Computed values

Task: estimate the r2SCAN+rVV10 result for monoclinic P21/c HfO₂ with 6.25% cation-site Ba doping and 3.12% of O sites vacant for charge compensation (σ = 0, single SQS configuration, Hf₃₀Ba₂O₆₂).
Answer: effective number of nearest neighbors of Ba 6.2, average bond length of Ba 2.580 Å, effective number of nearest neighbors of Hf 6.4, average bond length of Hf 2.115 Å, effective number of nearest neighbors of O 3.2 and average bond length of O 2.120 Å

Q: What does CCSD(T)//ωB97X-D3(BJ) give for the dissociative attachment process e + GaOCl → Cl⁻ + GaO in the gas phase (remark: not checked against measurements)?
A: The thermochemical threshold at 0 K is 0.21 eV.

Task: estimate the ωB97M-V//r2SCAN+rVV10 result for the WF₆/In₀.₅Ga₀.₅As(110) adsorption system with a bare substrate (intact molecule, surface coverage 0.69 nm^-2) (remark: the same calculation in r2SCAN+rVV10 missed its lab check; the alloy is an ordered stand-in).
Answer: adsorption energy (negative if bound) -0.67 eV

Q: What does r²SCAN give for a Ga atom (neighbours O at 1.83, 1.90, 1.95 and 2.05 Å; H at 1.70 Å; nearest metal Zn at 2.90 Å; 1.7 Å from the defect) at interstitial H (charge -1; as H on metal; nearest metals Ga at 1.7 Å, Zn at 1.9 Å, Ga at 2.4 Å, Ga at 2.6 Å and Ga at 3.2 Å) in a-InGaZnO₄ obtained at a quenching rate of 3 K ps⁻¹ (remark: not checked against measurements; a learned potential made the glass; usually not the lowest form at this charge; without the cell's charged background, about 0.2 eV higher per unit of positive charge; with the core hole its sign may differ)?
A: The Ga 1s binding energy shift in the initial-state approximation, relative to the Ga mean in the pristine film is -0.04 eV and the initial-state chemical shift of the Ga 1s XPS binding energy from the same atom's defect-free value is -0.29 eV.

Task: estimate the r²SCAN result for Mg on Si's site next to interstitial H in alpha-quartz SiO2 (space group P3221) (net spin 1 μB at charge +2 and 0 μB at charge +1) (remark: it has rearranged away from the named sites; the same atoms are lower as another defect; one charge would lose its carrier to a band; such energies were too low in their lab check).
Answer: classical (Franck-Condon) emission energy for radiative electron capture at charge +2 5.57 eV and vertical excitation energy from the VBM to the defect level, initial charge state +2 1.03 eV

Task: estimate the LAK on r2SCAN geometries result for Ge (Fd-3m) with Tl on 0.781% of the Ge sites (3.4×10²⁰ cm⁻³) (periodic array of neutral dopants, at the undoped r2SCAN lattice, no spin-orbit coupling, conduction band edge taken at L) (remark: not checked against measurements).
Answer: penetration of the Fermi level into the valence band of the impurity-free host with as many holes in a uniform negative background 0.208 eV

Task: estimate the B2GP-PLYP-D3(BJ)//ωB97X-D3(BJ) result for the dissociative attachment process e + NbFCl₃ → F⁻ + NbCl₃ in the gas phase (remark: not checked against measurements).
Answer: thermochemical threshold at 0 K 2.24 eV

Task: estimate the LC-ωPBE-D3(BJ)/SMD//B3LYP-D4 result for the reaction H₂O₂ + GeH₃(GeH₃) → H₂O + GeH₃(OGeH₃) in aqueous solution (in pure water, 1 M undissociated molecules, continuum solvation only) (remark: checked against only a few measurements).
Answer: G(products) − G(reactants) at 25 °C -344.6 kJ/mol

Q: What does HSE06 ΔSCF on r2SCAN+rVV10 geometries give for an In atom (bonded to 3 I) of gaseous indium triiodide (InI3) (isolated molecule) (remark: its lab check passed, but lacked some of these elements; its calibration, in a metal, may not carry over)?
A: The vacuum-referenced In 3d5/2 core-level binding energy calibrated against one experimental peak is 452.47 eV.

Q: What does r2SCAN+rVV10 give for a short-circuited W(110)/Hf₀.₅Zr₀.₅O₂(001)/W(110) capacitor with a polar Pca2_1 film (8 cation planes thick, ordered alloy, bcc W strained to fit the film, abrupt single-domain model, polarization counted from cubic fluorite, with W in place of all the outermost cations and 1 O added for each outermost cation at its top interface, polarized toward the top interface, planes counted from the interface that the polarization points away from) (remark: not checked against measurements)?
A: The mean QTAIM charge of the cations in cation plane 1 is 2.44 e, the mean QTAIM charge of the cations in cation plane 2 is 2.67 e, the mean QTAIM charge of the cations in cation plane 3 is 2.67 e, the mean QTAIM charge of the cations in cation plane 4 is 2.67 e, the mean QTAIM charge of the cations in cation plane 5 is 2.67 e and the mean QTAIM charge of the cations in cation plane 6 is 2.67 e.

Q: What does r2SCAN on rescaled RPBE geometries give for a neutral monovacancy in Fe (space group Im3̄m, cubic) (FM) (remark: not checked against measurements; this functional tends to overestimate metals' moments)?
A: The energy of formation is 2.1 eV.
Experimentally, Fe (α, Im-3m) has a vacancy formation energy of 1.6 eV (ferromagnetic).

Q: What does PBE0-D3(BJ)//ωB97X-D3(BJ) give for the gas-phase ion-pair formation e⁻ + SiEtCl3 → SiEtCl2⁺ + Cl⁻ + e⁻ (remark: not checked against measurements)?
A: The thermochemical threshold at 0 K is 8.38 eV.

Task: estimate the r²SCAN result for a Ga atom (with a share of the trapped electrons; neighbours O at 1.88, 1.97, 2.16 and 2.35 Å; nearest metal Zn at 2.65 Å; 1.62 Å from the defect) at an O vacancy (charge 0; the missing O was bonded to 1 In, 1 Ga and 1 Zn; nearest metals Ga at 1.6 Å, Zn at 1.6 Å, In at 2.0 Å, In at 3.5 Å and Ga at 3.6 Å) in amorphous In-Ga-Zn-O (In:Ga:Zn = 2:1:2) (remark: not checked against measurements; a learned potential made the glass; with the core hole its sign may differ).
Answer: Ga 1s binding energy shift in the initial-state approximation, relative to the Ga mean in the pristine film 0.35 eV and initial-state chemical shift of the Ga 1s XPS binding energy from the same atom's defect-free value 0.39 eV

Task: estimate the r2SCAN-D4//ωB97X-D3(BJ) result for the reaction SiHF₂I(g) + e⁻ → SiHF₂⁺(g) + I(g) + 2e⁻ (remark: not checked against measurements).
Answer: thermochemical threshold at 0 K 11.82 eV

Q: What does ωB97X-D3(BJ) give for gaseous Mo(CH3N(CH3)NH)F5?
A: The μ_tot is 7.95 D.

Q: What does r2SCAN+rVV10 give for a shorted capacitor of wurtzite AlN (0001) between NbN(110) electrodes (8 cation planes thick, rock-salt NbN strained to fit the film, abrupt single-domain model) (remark: the same calculation in HSE06 missed its lab check)?
A: The electron barrier height for polarization directed away from the interface is 3.03 eV, the electron barrier Φe at the interface with positive bound polarization charge is 2.29 eV, the p-type SBH (polarization away from the interface) is 1.87 eV and the φBp at the interface where P points from the film into the electrode is 2.62 eV.

Q: What does r2SCAN + transition-state theory with r2SCAN vibrations give for Ru₂Al₃ (space group I4/mmm, tetragonal) (exactly stoichiometric) (remark: this method missed its lab check on diffusion in compounds; uses lower magnetic states in which it wasn't relaxed; a lower path may exist)?
A: The activation energy for net-transport (non-tracer) diffusion of Ru in the basal plane at 300 °C is 4.72 eV, the log10 D of Ru (D in cm²/s, net transport, not tracer) at 100 °C, perpendicular to the c axis is -65.2, the log10 D of Ru (D in cm²/s, net transport, not tracer) at 300 °C, perpendicular to the c axis is -43.0, the log10 D of Ru (D in cm²/s, net transport, not tracer) at 400 °C, perpendicular to the c axis is -36.8, the D0,⟂c(Ru), net-transport diffusion coefficient, not tracer is 0.03 cm²/s and the activation volume for net-transport (non-tracer) diffusion of Ru in the basal plane is 0.91 atomic volumes.

Task: estimate the HSE06 (relaxed in HSE06) result for (O₂)_i in amorphous In–Ga–Zn–O (In:Ga:Zn = 2:3:1) (at the edge of a void, where it stays an S = 1 O₂ molecule at net charge 0, neither O attached to a metal atom) (remark: a learned potential made the glass; not checked against measurements, and a related check on crystals missed; one site in one model).
Answer: (0/2−) thermodynamic transition level below the conduction band edge 0.66 eV, (0/−) thermodynamic transition level below the conduction band edge 0.63 eV and (−/2−) thermodynamic transition level below the conduction band edge 0.70 eV

Q: What does ωB97M-V//ωB97X-D3(BJ) give for the gas-phase reaction HfCpCl3 + Si(OH)(OSiH3)3 → Hf(OSi(OSiH3)3)Cl3 + CpH (second reactant: a molecular model of a lone silanol; surface modeled: silica) (remark: not checked against measurements)?
A: The H(products) − H(reactants) at 298 K is 6.8 kJ/mol, the ΔG_rxn (100 °C, 1 bar) is 19.1 kJ/mol, the ΔG_rxn (200 °C, 1 bar) is 22.9 kJ/mol, the ΔG_rxn (300 °C, 1 bar) is 26.8 kJ/mol and the ΔG_rxn (400 °C, 1 bar) is 30.7 kJ/mol.

Task: estimate the HSE06+D3(BJ)//r2SCAN+rVV10 result for a 2-atom Au cluster on monolayer WSe2 (lowest form found, unreacted with the surface) (remark: the same calculation in r2SCAN+rVV10 missed its lab check).
Answer: energy gain per atom on clustering of isolated adatoms (positive if clustering is favourable) 0.88 eV, detachment energy of one atom to an isolated adatom 1.77 eV and average binding energy per atom of the supported cluster, free-atom reference (positive = bound) 1.83 eV

Q: What does ωB97M(2)//PBE0-D3(BJ) give for the gas-phase reaction TeH(iPr) → TeH2 + propene (remark: not checked against measurements)?
A: The molar enthalpy of reaction, Δ_rH_m, at 298 K is 89.0 kJ/mol.

Task: estimate the a collision-limit estimate on ωB97M(2)//PBE0-D3(BJ) result for the gas-phase reaction YCl2(OH) → YCl2 + OH (remark: not checked against measurements).
Answer: log10 of an upper bound on the high-pressure rate constant in s⁻¹ at 200 °C -41.7, log10 of an upper bound on the high-pressure rate constant in s⁻¹ at 300 °C -31.4 and log10 of an upper bound on the high-pressure rate constant in s⁻¹ at 400 °C -24.2

Q: What does r2SCAN+rVV10 give for a surface O atom (bonded to 3 Hf, and to Hf of the adsorbate; 2.1 Å below the adsorbate-free surface's top heavy atom) beside the adsorbed product of the step O-H* + (O)2Hf(NMe2)2* → (O)3Hf(NMe2)* + HNMe2 (earlier: Hf(NMe2)4 binds at O-H and loses NMe2 as HNMe2, then the grafted group loses NMe2 as HNMe2 to another O-H) on hydroxyl-covered monoclinic HfO₂(1̄11) with OH densities of 2.3 nm⁻² (terminal) and 2.3 nm⁻² (bridging) (adsorption density 0.76 nm⁻²) (remark: the product may have lower forms)?
A: The shortest O-Hf bond distance is 2.07 Å, the O-Hf bond length (max) is 2.18 Å and the surface–adsorbate O–Hf bond length is 2.67 Å.

Task: estimate the r2SCAN+rVV10 result for Mg/Ta co-substituted wurtzite AlN with cation-site fractions of 25% Mg and 12.5% Ta ((0001) epitaxial film, +3% biaxial strain, alloy modeled by one Al₃₀Mg₁₂Ta₆N₄₈ SQS).
Answer: calculated density 4.272 g/cm^3, effective polar optical phonon frequency in the plane normal to c 577 cm-1 and effective polar phonon frequency along the c axis 477 cm-1